DFT results

alpha-lithium boron nitride | r2SCAN+rVV10 (remark: or more) | hole mass in the heaviest direction 50 mₑ
BaCdFP [P4/nmm] | r2SCAN+rVV10 (remark: or more) | hole mass in the heaviest direction 50 mₑ
BaTa2O6 (barium metatantalate) [Pbam] | r2SCAN | hole mass in the heaviest direction 6.69 mₑ | holes' distance to the next band at their edge 0.22 eV | holes' least distance to the next band, among the states near their edge 0.00 eV | distance from the holes' edge to the other spin's 0.00 eV
BiS6Sc3 [Pnma] | r2SCAN+rVV10 | hole mass in the heaviest direction 1.88 mₑ | holes' distance to the next band at their edge 0.14 eV | holes' least distance to the next band, among the states near their edge 0.04 eV | distance from the holes' edge to the other spin's 0.00 eV
B4C (boron carbide) [Cm] | r2SCAN | hole mass in the heaviest direction 1.27 mₑ | holes' distance to the next band at their edge 1.27 eV | holes' least distance to the next band, among the states near their edge 1.15 eV | distance from the holes' edge to the other spin's 0.00 eV
CdAlAsSe [Pca21] | r2SCAN | hole mass in the heaviest direction 1.40 mₑ | holes' distance to the next band at their edge 0.05 eV | holes' least distance to the next band, among the states near their edge 0.01 eV | distance from the holes' edge to the other spin's 0.00 eV
CdGa4As4S [R3m] | r2SCAN+rVV10 | hole mass in the heaviest direction 6.44 mₑ | holes' distance to the next band at their edge 0.00 eV | holes' least distance to the next band, among the states near their edge 0.00 eV | distance from the holes' edge to the other spin's 0.00 eV
AsBiCd2O6 [Cmc2_1] | r2SCAN+rVV10 (remark: or more) | hole mass in the heaviest direction 50 mₑ